Simulation summary

crystal, space group, case, theory, remark, result
wurtzite Al0.67Sc0.33N co-doped with Ca (8.33% of cation sites) and Ti (8.33% of cation sites), -, "fully relaxed, single Al24Sc16Ti4Ca4N48 SQS", PBEsol, -, static relative permittivity ε_r normal to c at constant strain 11.15; static dielectric constant along c at fixed strain 17.05
4H-SiC, "P63mc, #186", "substitutional sulfur impurity at the carbon site complexed with a substitutional nitrogen impurity at the carbon site (SC–NC), 4H polytype, charge 0, spin 1/2, on the hexagonal site of C and the quasi-cubic site of C, about Cs symmetry, nucleus: S with 4 Si at 2.15 to 2.46 Å, part of the defect, 2.33 Å from the atom with the most spin", HSE06, probably depends on the cell's size, ³³S quadrupolar coupling constant C_Q 7.92 MHz; EFG asymmetry (V_xx − V_yy)/V_zz 0.64; Voronoi spin population of the atom 0.021 electrons; local s-channel spin population (PAW-sphere projection) 0.006 electrons; local p-channel spin population (PAW-sphere projection) 0.010 electrons; d-orbital spin population in the atom's PAW sphere 0.001 electrons
"hydroxylated hexagonal La2O3(0001), with 10.0 OH per nm²", -, "C atom (in C7H11HfN; bonded to H, 2 C and Hf; one of 5 alike) of the adsorbed product of the step O-H* + O-Hf(C5H5)(NMe2)2* → (O)2Hf(C5H5)(NMe2)* + HNMe2 (earlier: HfCp(NMe2)3 binds at O-H and loses NMe2 as HNMe2), coverage 0.83 per nm²", HSE06 ΔSCF on r2SCAN+rVV10 geometries, "not checked against measurements; one of several forms of this termination; the surface is metastable, as it has a lower form; the product may have lower forms; a little less sure, as it converged slowly", "C 1s binding energy shift relative to C bonded to H, 2 C and Hf in gas-phase HfCp(NMe2)3 -1.14 eV"
"aminated m-HfO2(001) surface with bridging NH2 and bridging OH coverages of 3.8 and 3.8 nm⁻², respectively", -, "surface N atom (bonded to 2 H and Hf, and to O of the adsorbate; 0.6 Å above the adsorbate-free surface's top heavy atom) beside adsorbed atomic O, at a coverage of 0.95/nm²", r2SCAN on r2SCAN+rVV10 geometries, "the surface is metastable, as it has a lower form; at best metastable, as a reacted form is lower; a bond of the surface opens", "Bader charge on N in the ground state -0.76 e; Bader atomic charge q(N) in the core-hole final state, hole charge counted -0.85 e"
cyclo[C(CH2CH3)CH2CH2CH2CH2]* → cyclo[C(CH2CH3)CH2CH2CH2CH]* + H* on the Al-terminated (10-11) surface of Ni2Al3, -, -, harmonic transition-state theory on rev-vdW-DF2, this method missed its lab check on barriers, "lg(k_fwd/s⁻¹) at 200 °C 3.2; lg(k_fwd/s⁻¹) at 300 °C 5.0; lg(k_fwd/s⁻¹) at 400 °C 6.3; common logarithm of the rate constant of the back reaction in s⁻¹ per site, at 300 °C and unit coverages 0.7"
amorphous In-Ga-Zn oxide (In:Ga:Zn = 2:1:3), -, "O atom (bonded to 3 In and 1 Ga at 1.92 to 2.31 Å), defect-free, quenched sample 7", r2SCAN, such values missed their lab check; a learned potential made the glass, C_Q (e²qQ/h) of ¹⁷O 2.40 MHz; electric-field-gradient (EFG) asymmetry η 0.70
GaN, "P63mc, #186", "Ga-site Sc at an a-type TED, Burgers vector 1/3⟨11-20⟩, line along [0001], glide plane (1-100), core structure: 8 ring, one defect per 10.4 Å of line", r2SCAN, -, "nearest-neighbor distance of Sc at the dislocation core, charge state 0 2.06 Å; Löwdin Q(Sc), core site, charge state 0 1.31 e; core-centre distance of the minimum-energy site, charge 0 2.2 Å; percentage excess in Voronoi volume, in the pristine core, at its preferred site in charge state 0 10.7 %"
product complex of the gas-phase protolysis Nb(N(CH3)2)5 + CH3CH(CH3)OH → Nb(CH3CH(CH3)O)(N(CH3)2)4 + HN(CH3)2, -, spin singlet, r2SCAN-D4//ωB97X-D3(BJ), not checked against measurements, 298 K enthalpy referenced to the isolated reactants -101.4 kJ/mol
Ru, P63/mmc, "randomly placed Zr atoms on Ru sites, 3.1 per 100 lattice sites", LDA on PBEsol geometries, -, DOS at E_F 0.80 states/(eV atom)
amorphous oxide with a metal composition of In:Ga:Zn = 1:4:1, -, "O atom (of a hydroxyl; neighbours Zn at 2.09 Å (which has 4 O), In at 2.13 Å (5 O), Zn at 2.22 Å (5 O); H at 1.041 Å; 1.04 Å from the defect) at interstitial H (charge -1; as a hydroxyl; nearest metals Zn at 2.4 Å, Ga at 2.5 Å, In at 2.6 Å, Zn at 2.7 Å and Zn at 2.7 Å)", HSE06 ΔSCF on r2SCAN geometries, "a learned potential made the glass; it may ionize in a larger cell; metals trap two of the electrons, and in HSE06 such forms are almost never as stable as charge +1; without the cell's charged background, about 0.2 eV higher per unit of positive charge", XPS chemical shift ΔE_b of the O 1s level relative to its mean in the defect-free film -0.32 eV
Al2SbAs, P-4m2, "P on Sb's site, an ordered alloy, with the pure elements as reservoirs", HSE06, not checked against measurements, "defect formation enthalpy with the Fermi energy at midgap -0.87 eV; ground-state defect charge for E_F − E_V = E_g/2 0.00 e; formation energy (charge 0, Fermi level at VBM) -0.87 eV"
HfSiO4, I41/amd, "P on Si's site next to P on Si's site, charge -1, spin 1/2, about C1 symmetry, nucleus: O with 1 P at 1.74 Å and 2 Hf at 2.15 to 2.24 Å, 1.74 Å from the atom with the most spin", HSE06, this charge is never the stable one, Fermi contact hyperfine coupling a_iso of ¹⁷O -76.0 MHz; A_dip(¹⁷O) (A∥ = A_iso + 2A_dip) -10.1 MHz; ¹⁷O nuclear quadrupole coupling e²Qq/h -5.77 MHz; EFG asymmetry (V_xx − V_yy)/V_zz 0.48; Voronoi spin population of the atom 0.074 electrons; local s-channel spin population (PAW-sphere projection) 0.008 electrons
MgO, Fm-3m, "F on O's site next to a vacancy of Mg, charge +1, spin 1, about Cs symmetry", PBEsol on HSE06 geometries, "HSE06, which gave the structure, may spread the hole too far", total spin-up minus spin-down population of the F atoms 0.00 electrons; total spin-up minus spin-down population of the Mg atoms -0.02 electrons; total spin-up minus spin-down population of the O atoms 2.02 electrons
(110)-oriented SrTiO3/CaTiO3 perovskite superlattice, -, "P-1 phase, 2/2 cation-layer periodicity, no external stress", r2SCAN+rVV10, not checked against measurements, oxygen character of the valence-band-edge states 0.96; fraction of Ti character at the bottom of the conduction band 0.94
clean (110) surface of tungsten, -, "adsorbed product of the step SiH3* → SiH2* + H* (earlier: SiH4 dissociates at its bond to H), at a coverage of 0.88/nm²", r2SCAN on r2SCAN+rVV10 geometries, the product may have lower forms, work function (WF) of the surface with the adsorbed species 4.73 eV
a Ga vacancy near the interface of Al2O3 on As-terminated In0.5Ga0.5As(001), -, "2.4 Å into the In0.5Ga0.5As from interface 2, the lower As-terminated (001) face of In0.5Ga0.5As against Al2O3, at a site bonded to 4 As, Fermi level at the VBM of In0.5Ga0.5As, against α-Ga", HSE06, one site in one model; the defect moves or rebonds away from this site; a hybrid's energy for a metal is a doubtful reference; not checked against measurements, E^f (q = +1) 1.15 eV; E^f (q = 0) 2.26 eV
the reaction Al(C2H5)3* + RuCl2(CO)3* → Al(C2H5)3Cl* + RuCl(CO)3* on Al/Ru-terminated RuAl(110), -, -, r2SCAN+rVV10//rev-vdW-DF2, "the same calculation in rev-vdW-DF2 missed its lab check; the barrier may be too low, as DFT didn't follow the whole path; the slab's lower magnetic state isn't used", activation barrier with respect to the separately adsorbed reactants 1.23 eV
non-crystalline In-Zn oxide of metal composition In:Zn = 2:1, -, "In atom (bonded to 6 O at 2.08 to 2.32 Å), pristine, quenched model 8", HSE06 on r2SCAN geometries, "such values missed their lab check, which had only other elements; a learned potential made the glass", C_Q (e²qQ/h) of ¹¹⁵In -90 MHz
InGaAs2, -, "PKA on the As sublattice, CuAu-ordered zinc blende lattice, site with 2 Ga and 2 In neighbours, 144-atom simulation cell at 0 K, 10.9 eV recoil launched about 3° from [1-1-1] and 66° from the nearest bond direction, its line passing 2.3 Å from the As atom 3.7 Å in front, single trajectory", r2SCAN molecular dynamics, -, minimum Ga–In distance reached in the cell 2.71 Å; minimum In–In distance reached in the cell 2.80 Å
InGaZnO4 in non-crystalline form, -, "reaction Ga-O + NH3 → Ga-NH2 + H-O of one molecule with one Ga-O bond, one bond selected for low product energy, r = 1.85 Å, CN(attacked Ga) = 5 O, CN(leaving O) = 1 Ga + 2 In, angles to the bond at the leaving atom 97° and 150°", r2SCAN+rVV10, this method missed its lab check on reaction energies; a learned potential made the glass; other bonds change too; the search is unsure in glasses with a metal; the attacked bond doesn't fully break; includes a lasting rearrangement of the glass, product-state energy with the free molecule plus empty glass as the zero of energy (negative = more stable) -0.22 eV
amorphous oxide with a metal composition of In:Ga:Zn = 1:2:1, -, "Ga atom (bonded to 4 O; 3.50 Å from the defect) at an O vacancy holding one H (charge -1; as H on metal; the missing O was bonded to 1 In and 2 Ga; nearest metals Ga at 1.7 Å, Ga at 2.1 Å, Ga at 2.5 Å, In at 3.2 Å and In at 3.4 Å)", LAK on r2SCAN geometries, "such values missed their lab check; a learned potential made the glass; metals trap two of the electrons, and in HSE06 such forms are almost never as stable as charge +1; includes a lasting rearrangement of the glass", C_Q(⁷¹Ga) 16.8 MHz
am-Ga2O3, -, "H atom (of a hydroxyl; nearest O at 0.979 and 2.00 Å; its O has Ga at 1.82 Å (which has 4 O), Ga at 2.04 Å (4 O)) at interstitial H (charge -1; as a hydroxyl; nearest metals Ga at 2.4 Å, Ga at 2.6 Å, Ga at 3.0 Å, Ga at 3.4 Å and Ga at 3.4 Å)", HSE06 on r2SCAN geometries, "such values missed their lab check, which had only other elements; a learned potential made the glass; metals trap two of the electrons; includes a lasting rearrangement of the glass", ²H quadrupole coupling constant C_Q 0.255 MHz; electric-field-gradient (EFG) asymmetry η 0.07
w-AlN, -, "hydrogen in an interstitial position complexed with a substitutional zirconium impurity at the aluminum site (H_i–Zr_Al), charge -1, spin 1/2, about Cs symmetry, nucleus: N with 3 Al at 1.84 to 1.85 Å and 1 Zr at 2.20 Å, 2.2 Å from the atom with the most spin", DD-PBE0 on HSE06 geometries, -, isotropic ¹⁴N hfcc -1.28 MHz; ¹⁴N anisotropic hyperfine constant b (A∥ = a + 2b) 1.47 MHz; ¹⁴N quadrupole coupling constant e²qQ/h -0.92 MHz; Voronoi spin population of the atom 0.044 electrons
hydroxylated α-Al2O3(0001) with 15.3 bridging OH/nm², -, "reaction O-H* + (O)2BCl* → (O)3B* + HCl (later ligand exchange; following O-H* + BCl3 → O-BCl2* + HCl and then O-H* + O-BCl2* → (O)2BCl* + HCl; the grafted B is bonded to two O and one OH of the surface), 1.37 nm² slab cell", r2SCAN+rVV10, -, Bader charge of the reacting O atom at the transition state -1.56 e; Bader charge of the reacting H atom at the transition state 0.62 e; Bader charge of the reacting B atom at the transition state 2.40 e; Bader charge of the reacting Cl atom at the transition state -0.75 e
P substituting for Co at the Σ3 (112)[1-10] symmetric tilt grain boundary in fluorite CoSi2, -, "substituting on the most open Co site, one solute atom per 1.04 nm²", r2SCAN, not checked against measurements, energy of the segregated solute minus that of the solute on a substitutional site in bulk CoSi2 0.61 eV
reaction Co(acac)3* → Co(CH3C(O)CHC(CH2)O)(acac)2* + H* on Co/Si-terminated CoSi(100) precovered with 2.6 CH3 per nm², -, "1.56 nm² cell, acac: acetylacetonate", harmonic transition-state theory on rev-vdW-DF2, "this method missed its lab check on clean surfaces' barriers; any barrier to entering the layer is left out; may be too fast, as any rise to the separated fragments isn't counted", "base-10 logarithm of the reaction probability per incident gas molecule at 300 °C, if not blocked by the layer 0.0"
amorphous In-Zn oxide (In:Zn = 1:1), -, "O atom (bonded to 2 In and 2 Zn at 1.96 to 2.22 Å), defect-free, quenched sample 5", HSE06 on r2SCAN geometries, such values missed their lab check; a learned potential made the glass, C_Q (e²qQ/h) of ¹⁷O 3.93 MHz
HfZrO4, "Pc, #7", "hydrogen in an interstitial position complexed with a substitutional magnesium impurity at the hafnium site (H_i–Mg_Hf), spin-polarized, total moment 1 μB at charge state 0 and 0 μB at charge state -1, not the lowest-energy structure but a metastable one at charge state -1", DD-r2SCAN, one charge is never the lowest (negative U); such values missed their lab check, "effective vibrational quantum ħΩ at charge 0 along the generalized coordinate Q between charge states 0 and -1 33 meV; E_rel (q = -1, from the q = 0 geometry) 1.51 eV; mean number of phonons emitted (Huang–Rhys factor) on relaxing in charge state -1 from the charge 0 geometry 35; effective vibrational quantum ħΩ at charge -1 along the generalized coordinate Q between charge states 0 and -1 39 meV; emission FWHM at 0 K for electron capture in charge state 0 0.60 eV"
adsorbed tin cluster of 4 atoms on clean ZrN(100), -, "adsorption only, no surface reaction", r2SCAN+rVV10, this method missed its lab check, energy of the non-flat (heaped or upright) geometry referenced to the flat-lying geometry 0.37 eV
the aqueous cleavage of the Si-O bond of SiF3-OHf(OH)3 (a cluster model of a silicate of Hf) by HF, -, "3 further explicit waters, etchant at 1 mol/L, associative path", ωB97M-V/SMD//B3LYP-D4, "this method missed its lab check; the metal has fewer neighbors than in many solids, so may react far more easily than its film; the metal may hold too few waters; forms with a further bridge, which can be much lower, were left out", electronic part (gas phase) of the Gibbs activation barrier at 25 °C -6.6 kJ/mol; continuum solvation correction ΔΔG_solv to the free-energy barrier at 25 °C 57.3 kJ/mol; ΔZPVE term in ΔG‡ (25 °C) -9.2 kJ/mol; thermal enthalpy term in the activation free energy at 25 °C -3.7 kJ/mol; −TΔS contribution to ΔG‡ at 25 °C 5.6 kJ/mol
oxygen vacancy with an added nitrogen atom near the interface of amorphous Al2O3 deposited on β-Ga2O3(-201), -, 1.1 Å into the a-Al2O3 from interface 1, r2SCAN, one site in one model; a metastable level in HSE06; the same calculation in HSE06 missed its lab check, Fermi-level position of the +2/+1 charge-state crossover above the β-Ga2O3 VBM 1.11 eV
amorphous Ga-Zn oxide (Ga:Zn = 2:1), -, "11 non-hydroxyl O atoms (those within 4 Å of the defect) at interstitial H (charge -1; as a hydroxyl; nearest metals Ga at 2.4 Å, Zn at 2.5 Å, Ga at 2.7 Å, Zn at 2.8 Å and Ga at 2.9 Å)", r2SCAN, "not checked against measurements; a learned potential made the glass; metals trap two of the electrons; includes a lasting rearrangement of the glass; without the cell's charged background, about 0.2 eV higher per unit of positive charge", initial-state contribution to the mean oxygen 1s binding-energy shift from the same atoms in the absence of the defect -0.10 eV